First-principles data

With r2SCAN meta-GGA, we obtain for HfCu2Al (#194) a density of states within about 0.2 eV of the Fermi energy of 0.305 states/eV per atom.

With r2SCAN meta-GGA, we obtain for a (001) slab of FeCo4Ni4 (#139) (5.2 Å film) a density of states within about 0.2 eV of the Fermi energy of 0.997 states/eV per atom, a DOS spin polarization near EF of -74.86 % and a largest on-site spin moment of 3.290 Bohr magnetons.